When the gas-phase reaction POCl3 + H2O → POCl2(OH) + HCl is calculated with transition-state theory on ωB97M-V//PBE0-D3(BJ) (remark: not checked against measurements; the barrier from the reactants' complex may be much higher), the base-10 logarithm of the per-molecule reaction rate in s⁻¹ at 200 °C and p(co-reactant) = 100 Pa is -14.4, the base-10 logarithm of the per-molecule reaction rate in s⁻¹ at 300 °C and p(co-reactant) = 100 Pa is -11.4 and the base-10 logarithm of the per-molecule reaction rate in s⁻¹ at 400 °C and p(co-reactant) = 100 Pa is -9.3.
When the gas-phase reaction Zr(OtBu)4 + H2S → Zr(OtBu)3(SH) + tBuOH is calculated with transition-state theory on ωB97M-V//PBE0-D3(BJ) (remark: not checked against measurements; the saddle lies below the separated products; the barrier from the reactants' complex may be much higher), the base-10 logarithm of the per-molecule reaction rate in s⁻¹ at 200 °C and p(co-reactant) = 100 Pa is -1.1, the base-10 logarithm of the per-molecule reaction rate in s⁻¹ at 300 °C and p(co-reactant) = 100 Pa is -0.9 and the base-10 logarithm of the per-molecule reaction rate in s⁻¹ at 400 °C and p(co-reactant) = 100 Pa is -0.7.
When the gas-phase reaction Si(OEt)4 + H2S → Si(OEt)3(SH) + EtOH is calculated with transition-state theory on r2SCAN-D4//PBE0-D3(BJ) (remark: not checked against measurements; the barrier from the reactants' complex may be much higher), the base-10 logarithm of the per-molecule reaction rate in s⁻¹ at 200 °C and p(co-reactant) = 100 Pa is -10.9, the base-10 logarithm of the per-molecule reaction rate in s⁻¹ at 300 °C and p(co-reactant) = 100 Pa is -8.7 and the base-10 logarithm of the per-molecule reaction rate in s⁻¹ at 400 °C and p(co-reactant) = 100 Pa is -7.1.
We ran transition-state theory on PBE0-D3(BJ) on the gas-phase reaction Pd(acac)2 + HF → PdF(acac) + Hacac (acac: acetylacetonato) (remark: not checked against measurements; the saddle lies below the separated products; the barrier from the reactants' complex may be much higher) and found that its base-10 logarithm of the per-molecule reaction rate in s⁻¹ at 200 °C and p(co-reactant) = 100 Pa is -5.9, its base-10 logarithm of the per-molecule reaction rate in s⁻¹ at 300 °C and p(co-reactant) = 100 Pa is -3.0 and its base-10 logarithm of the per-molecule reaction rate in s⁻¹ at 400 °C and p(co-reactant) = 100 Pa is -1.6.
We ran transition-state theory on CCSD(T)//PBE0-D3(BJ) on the gas-phase reaction Ta(NtBu)(NMe2)3 + HF → Ta(NtBu)F(NMe2)2 + HNMe2 (remark: not checked against measurements; the reactants first form a complex; the barrier from the reactants' complex may be much higher) and found that its base-10 logarithm of the per-molecule reaction rate in s⁻¹ at 200 °C and p(co-reactant) = 100 Pa is 5.6, its base-10 logarithm of the per-molecule reaction rate in s⁻¹ at 300 °C and p(co-reactant) = 100 Pa is 5.1 and its base-10 logarithm of the per-molecule reaction rate in s⁻¹ at 400 °C and p(co-reactant) = 100 Pa is 4.7.
We ran transition-state theory on PBE0-D3(BJ) on the gas-phase reaction SbMe3 + NH3 → SbMe2(NH2) + CH4 (remark: not checked against measurements; the barrier from the reactants' complex may be much higher) and found that its base-10 logarithm of the per-molecule reaction rate in s⁻¹ at 200 °C and p(co-reactant) = 100 Pa is -17.1, its base-10 logarithm of the per-molecule reaction rate in s⁻¹ at 300 °C and p(co-reactant) = 100 Pa is -13.5 and its base-10 logarithm of the per-molecule reaction rate in s⁻¹ at 400 °C and p(co-reactant) = 100 Pa is -11.0.
We ran transition-state theory on ωB97M(2)//PBE0-D3(BJ) on the gas-phase reaction As(OtBu)3 + NH3 → As(NH2)(OtBu)2 + tBuOH (remark: not checked against measurements; the barrier from the reactants' complex may be much higher) and found that its base-10 logarithm of the per-molecule reaction rate in s⁻¹ at 200 °C and p(co-reactant) = 100 Pa is -15.9, its base-10 logarithm of the per-molecule reaction rate in s⁻¹ at 300 °C and p(co-reactant) = 100 Pa is -12.8 and its base-10 logarithm of the per-molecule reaction rate in s⁻¹ at 400 °C and p(co-reactant) = 100 Pa is -10.5.
When the gas-phase reaction Sn(tBu)(NMe2)3 + H2O → Sn(tBu)(NMe2)2(OH) + HNMe2 is calculated with transition-state theory on ωB97M(2)//PBE0-D3(BJ) (remark: not checked against measurements; the reactants first form a complex; the barrier from the reactants' complex may be much higher), the base-10 logarithm of the per-molecule reaction rate in s⁻¹ at 200 °C and p(co-reactant) = 100 Pa is 1.8, the base-10 logarithm of the per-molecule reaction rate in s⁻¹ at 300 °C and p(co-reactant) = 100 Pa is 1.8 and the base-10 logarithm of the per-molecule reaction rate in s⁻¹ at 400 °C and p(co-reactant) = 100 Pa is 1.9.
We ran transition-state theory on ωB97M(2)//PBE0-D3(BJ) on the gas-phase reaction Mo(EtCp)(CO)2(NO) + NH3 → Mo(NH2)(CO)2(NO) + EtCpH (remark: not checked against measurements; the saddle lies below the separated products; the barrier from the reactants' complex may be much higher) and found that its base-10 logarithm of the per-molecule reaction rate in s⁻¹ at 200 °C and p(co-reactant) = 100 Pa is -17.7, its base-10 logarithm of the per-molecule reaction rate in s⁻¹ at 300 °C and p(co-reactant) = 100 Pa is -14.2 and its base-10 logarithm of the per-molecule reaction rate in s⁻¹ at 400 °C and p(co-reactant) = 100 Pa is -11.7.
We ran transition-state theory on CCSD(T)//PBE0-D3(BJ) on the gas-phase reaction Rh(Me-amd)(CO)2 + NH3 → Rh(NH2)(CO)2 + HMe-amd (Me-amd: N,N'-dimethylacetamidinato) (remark: not checked against measurements; the saddle lies below the separated products; the reactants first form a complex; the barrier from the reactants' complex may be much higher) and found that its base-10 logarithm of the per-molecule reaction rate in s⁻¹ at 200 °C and p(co-reactant) = 100 Pa is -6.7, its base-10 logarithm of the per-molecule reaction rate in s⁻¹ at 300 °C and p(co-reactant) = 100 Pa is -3.9 and its base-10 logarithm of the per-molecule reaction rate in s⁻¹ at 400 °C and p(co-reactant) = 100 Pa is -2.0.
We ran transition-state theory on r2SCAN-D4//PBE0-D3(BJ) on the gas-phase reaction Ni(dmamp)2 + NH3 → Ni(NH2)(dmamp) + Hdmamp (dmamp: 1-dimethylamino-2-methyl-2-propoxo) (remark: not checked against measurements; the saddle lies below the separated products; a ground state's spin is unsure; the program warned about an electronic state; the products need a change of spin; the barrier from the reactants' complex may be much higher) and found that its base-10 logarithm of the per-molecule reaction rate in s⁻¹ at 200 °C and p(co-reactant) = 100 Pa is -6.4, its base-10 logarithm of the per-molecule reaction rate in s⁻¹ at 300 °C and p(co-reactant) = 100 Pa is -4.8 and its base-10 logarithm of the per-molecule reaction rate in s⁻¹ at 400 °C and p(co-reactant) = 100 Pa is -3.7.
When the gas-phase reaction Rh(Me-amd)(C2H4)2 + NH3 → Rh(NH2)(C2H4)2 + HMe-amd (Me-amd: N,N'-dimethylacetamidinato) is calculated with transition-state theory on ωB97M-V//PBE0-D3(BJ) (remark: not checked against measurements; the saddle lies below the separated products; the barrier from the reactants' complex may be much higher), the base-10 logarithm of the per-molecule reaction rate in s⁻¹ at 200 °C and p(co-reactant) = 100 Pa is -5.7, the base-10 logarithm of the per-molecule reaction rate in s⁻¹ at 300 °C and p(co-reactant) = 100 Pa is -3.2 and the base-10 logarithm of the per-molecule reaction rate in s⁻¹ at 400 °C and p(co-reactant) = 100 Pa is -1.4.
We ran transition-state theory on PBE0-D3(BJ) on the gas-phase reaction SiEt4 + H2S → SiEt3(SH) + C2H6 (remark: not checked against measurements; the barrier from the reactants' complex may be much higher) and found that its base-10 logarithm of the per-molecule reaction rate in s⁻¹ at 200 °C and p(co-reactant) = 100 Pa is -18.8, its base-10 logarithm of the per-molecule reaction rate in s⁻¹ at 300 °C and p(co-reactant) = 100 Pa is -15.0 and its base-10 logarithm of the per-molecule reaction rate in s⁻¹ at 400 °C and p(co-reactant) = 100 Pa is -12.3.
We ran transition-state theory on CCSD(T)//PBE0-D3(BJ) on the gas-phase reaction Ir(EtCp)(cod) + H2O → Ir(OH)(cod) + EtCpH (cod: 1,5-cyclooctadiene) (remark: not checked against measurements; the saddle lies below the separated products; the barrier from the reactants' complex may be much higher) and found that its base-10 logarithm of the per-molecule reaction rate in s⁻¹ at 200 °C and p(co-reactant) = 100 Pa is -14.4, its base-10 logarithm of the per-molecule reaction rate in s⁻¹ at 300 °C and p(co-reactant) = 100 Pa is -10.2 and its base-10 logarithm of the per-molecule reaction rate in s⁻¹ at 400 °C and p(co-reactant) = 100 Pa is -8.1.
When the gas-phase reaction Li(Me-amd) + H2O → Li(OH) + HMe-amd (Me-amd: N,N'-dimethylacetamidinato) is calculated with transition-state theory on ωB97M-V//PBE0-D3(BJ) (remark: not checked against measurements; the saddle lies below the separated products; the reactants first form a complex; the barrier from the reactants' complex may be much higher), the base-10 logarithm of the per-molecule reaction rate in s⁻¹ at 200 °C and p(co-reactant) = 100 Pa is 3.7, the base-10 logarithm of the per-molecule reaction rate in s⁻¹ at 300 °C and p(co-reactant) = 100 Pa is 4.4 and the base-10 logarithm of the per-molecule reaction rate in s⁻¹ at 400 °C and p(co-reactant) = 100 Pa is 4.8.
When the gas-phase reaction SiMe4 + NH3 → SiMe3(NH2) + CH4 is calculated with transition-state theory on ωB97M(2)//PBE0-D3(BJ) (remark: not checked against measurements; the barrier from the reactants' complex may be much higher), the base-10 logarithm of the per-molecule reaction rate in s⁻¹ at 200 °C and p(co-reactant) = 100 Pa is -21.3, the base-10 logarithm of the per-molecule reaction rate in s⁻¹ at 300 °C and p(co-reactant) = 100 Pa is -16.9 and the base-10 logarithm of the per-molecule reaction rate in s⁻¹ at 400 °C and p(co-reactant) = 100 Pa is -13.8.
We ran transition-state theory on CCSD(T)//PBE0-D3(BJ) on the gas-phase reaction SiMe2Cl2 + HF → SiMeFCl2 + CH4 (remark: not checked against measurements; the barrier from the reactants' complex may be much higher) and found that its base-10 logarithm of the per-molecule reaction rate in s⁻¹ at 200 °C and p(co-reactant) = 100 Pa is -15.8, its base-10 logarithm of the per-molecule reaction rate in s⁻¹ at 300 °C and p(co-reactant) = 100 Pa is -12.6 and its base-10 logarithm of the per-molecule reaction rate in s⁻¹ at 400 °C and p(co-reactant) = 100 Pa is -10.3.
We ran transition-state theory on ωB97M(2)//PBE0-D3(BJ) on the gas-phase reaction Si(OtBu)4 + H2O → Si(OH)(OtBu)3 + tBuOH (remark: not checked against measurements; the barrier from the reactants' complex may be much higher) and found that its base-10 logarithm of the per-molecule reaction rate in s⁻¹ at 200 °C and p(co-reactant) = 100 Pa is -12.6, its base-10 logarithm of the per-molecule reaction rate in s⁻¹ at 300 °C and p(co-reactant) = 100 Pa is -10.0 and its base-10 logarithm of the per-molecule reaction rate in s⁻¹ at 400 °C and p(co-reactant) = 100 Pa is -8.1.
When the gas-phase reaction Al(iBu)3 + H2O → Al(iBu)2(OH) + isobutane is calculated with transition-state theory on r2SCAN-D4//PBE0-D3(BJ) (remark: not checked against measurements; the reactants first form a complex; the barrier from the reactants' complex may be much higher), the base-10 logarithm of the per-molecule reaction rate in s⁻¹ at 200 °C and p(co-reactant) = 100 Pa is 5.6, the base-10 logarithm of the per-molecule reaction rate in s⁻¹ at 300 °C and p(co-reactant) = 100 Pa is 5.1 and the base-10 logarithm of the per-molecule reaction rate in s⁻¹ at 400 °C and p(co-reactant) = 100 Pa is 4.8.
When the gas-phase reaction SiH2I2 + H2O → SiH2I(OH) + HI is calculated with transition-state theory on PBE0-D3(BJ) (remark: not checked against measurements; the barrier from the reactants' complex may be much higher), the base-10 logarithm of the per-molecule reaction rate in s⁻¹ at 200 °C and p(co-reactant) = 100 Pa is -2.0, the base-10 logarithm of the per-molecule reaction rate in s⁻¹ at 300 °C and p(co-reactant) = 100 Pa is -1.2 and the base-10 logarithm of the per-molecule reaction rate in s⁻¹ at 400 °C and p(co-reactant) = 100 Pa is -0.7.
We ran transition-state theory on CCSD(T)//PBE0-D3(BJ) on the gas-phase reaction Si(nPr)Cl3 + HF → Si(nPr)FCl2 + HCl (remark: not checked against measurements; the barrier from the reactants' complex may be much higher) and found that its base-10 logarithm of the per-molecule reaction rate in s⁻¹ at 200 °C and p(co-reactant) = 100 Pa is -11.5, its base-10 logarithm of the per-molecule reaction rate in s⁻¹ at 300 °C and p(co-reactant) = 100 Pa is -9.1 and its base-10 logarithm of the per-molecule reaction rate in s⁻¹ at 400 °C and p(co-reactant) = 100 Pa is -7.3.
When the gas-phase reaction GaMe2Cl + HF → GaMe2F + HCl is calculated with transition-state theory on PBE0-D3(BJ) (remark: not checked against measurements; the saddle lies below the separated products; the reactants first form a complex; the barrier from the reactants' complex may be much higher), the base-10 logarithm of the per-molecule reaction rate in s⁻¹ at 200 °C and p(co-reactant) = 100 Pa is 3.2, the base-10 logarithm of the per-molecule reaction rate in s⁻¹ at 300 °C and p(co-reactant) = 100 Pa is 3.1 and the base-10 logarithm of the per-molecule reaction rate in s⁻¹ at 400 °C and p(co-reactant) = 100 Pa is 3.1.
We ran transition-state theory on ωB97M-V//PBE0-D3(BJ) on the gas-phase reaction NiF2 + SiH4 → NiHF + SiH3F (remark: not checked against measurements; oxidative addition wasn't searched) and found that its base-10 logarithm of the per-molecule reaction rate in s⁻¹ at 200 °C and p(co-reactant) = 100 Pa is 3.8, its base-10 logarithm of the per-molecule reaction rate in s⁻¹ at 300 °C and p(co-reactant) = 100 Pa is 3.9 and its base-10 logarithm of the per-molecule reaction rate in s⁻¹ at 400 °C and p(co-reactant) = 100 Pa is 3.9.
When the gas-phase reaction TaI5 + SiH4 → TaHI4 + SiH3I is calculated with transition-state theory on ωB97M-V//PBE0-D3(BJ) (remark: not checked against measurements), the base-10 logarithm of the per-molecule reaction rate in s⁻¹ at 200 °C and p(co-reactant) = 100 Pa is -4.3, the base-10 logarithm of the per-molecule reaction rate in s⁻¹ at 300 °C and p(co-reactant) = 100 Pa is -3.1 and the base-10 logarithm of the per-molecule reaction rate in s⁻¹ at 400 °C and p(co-reactant) = 100 Pa is -2.2.